According to SCAN+rVV10, KFeO6Cl [P312] (at 5 GPa) has a cell volume per atom of 11.7 Å3/atom.
At the HSE06 level, PtNiCu2Al6 [P3m1] shows a calculated band gap of 0.00 eV.
At the PBEsol level, Cu6Ga [R-3m] shows a calculated band gap of 0.00 eV.
At the vdW-DF3-opt1 level, ordered Mg0.75Zn0.25S [P-43m] shows a calculated band gap of 2.87 eV.
According to PBEsol, RhCo2Ir2Al5 [P4/mmm] has a heat of formation of -0.84 eV per atom.
At the r²SCAN level, Sc4AgNi2Cd [R-3m] shows a bulk modulus K of 97 GPa.
At the HSE06+D3 level, SbAs3Se6 [P21/m] (-1.6% uniaxial strain along [100]) shows a cell volume per atom of 25.3 Å3/atom.
At the PBEsol level, Pb5ZnSe6 [C2/m] (+1% uniaxial strain along [001]) shows a cell volume per atom of 26.9 Å3/atom.